Computed values

Calculations on dissolved Ag in VN (space group P-6m2) (rich limits set by the pure elements or spontaneous vacancies, ignoring other compounds) with PBEsol on r²SCAN geometries (remark: the same calculation in r2SCAN missed its lab check; this route is in doubt) yield an equilibrium activation energy of diffusion by V vacancies, from its most stable site (V-rich) of 7.26 eV, an equilibrium activation energy of diffusion by N vacancies, from its most stable site (V-rich) of 6.00 eV, an equilibrium activation energy of diffusion by V vacancies, from its most stable site (N-rich) of 4.50 eV and an equilibrium activation energy of diffusion by N vacancies, from its most stable site (N-rich) of 14.28 eV.